Crystal	Space group	Functional	Result
InCrBr3	P21/c	r2SCAN+U+rVV10	VB1–VB2 splitting in the spin channel of the VBM 0.00 eV
Ce$_6$PaO$_{12}$	#148	r2SCAN+U	Pa 5f orbital occupancy per atom 1.5; protactinium 5f band centre (filled states only, Fermi level at zero) -3.98 eV; O 2p orbital occupancy per atom 4.7; oxygen 2p band centre (filled states only, Fermi level at zero) -4.09 eV
YZr4N4	I4/m	DFT (r2SCAN)	unscreened Drude plasma frequency ħω_p 4.14 eV; smallest principal Drude plasma energy ħω_p 3.73 eV; energy of the lowest plasmon mode 14.48 eV; negative of the ratio of the real to the imaginary part of the permittivity at 633 nm 0.45; solar energy absorption of an opaque layer 37 %; daylight transmittance of a 10 nm film 29 %
KCoMoS3	P21/m	DFT (r2SCAN)	effective mass of electrons 3.30 m_e
Mg4AgSn	C2/c	DFT (r2SCAN)	density of states at the Fermi level 0.34 per eV per atom
uranyl dihydroxide	#64	r2SCAN+rVV10 shifted to the HSE06 gap	photon energy hν at the 1 per micron onset of direct absorption 4.32 eV; theoretical E$_{onset}$ − E$_g$ 0.41 eV; photon energy hν at the 10 per micron onset of direct absorption 4.59 eV; absorption coefficient at 589 nm from direct transitions 0.00 per μm; maximum theoretical PV efficiency for a 0.5-micrometer-thick absorber (direct absorption only) 0.0 %
K$_3$PaTa$_2$O$_9$	#164	DFT (r2SCAN)	minimum Ta–O interatomic distance 1.99 angstrom; minimum Pa–O interatomic distance 2.17 angstrom; minimum K–O interatomic distance 2.88 angstrom
CrMnAl$_4$	#123	DFT (r2SCAN)	heat of formation -0.18 eV atom⁻¹
Dy$_2$Te$_4$O$_{11}$	#15	DFT (r2SCAN)	bulk modulus B 63 GPa
Cs3ReCl8	P63mc	r2SCAN+rVV10	energy above the ground-state hull 83 meV atom⁻¹; cohesive energy of the solid 3.36 eV atom⁻¹; crystal density 3.78 g/cm3; ΔH$_f$ (incl. SOC) -1.618 eV atom⁻¹
Rb$_2$NaHgF$_6$	#87	DFT (r2SCAN)	heat of formation -2.35 eV atom⁻¹
Ca2NiIn3	Pmm2	DFT (r2SCAN)	volume-normalized absorption cross section of a small nanosphere in water (400–700 nm) 28 μm²/μm³; volume-normalized absorption cross section of a small nanosphere in water (700–1350 nm) 6.2 μm²/μm³